Computed values

We ran r²SCAN on the BaMn3As3(10-10) surface (space group P63/m, hexagonal) (slab thickness = 15.0 Å) and found that its computed bandgap is 0.0 eV.

When a nanosheet of SnGeSe3 (space group P-31m, trigonal) (N = 2 layers) is calculated with vdW-DF3-opt2, the electron work function is 5.3 eV.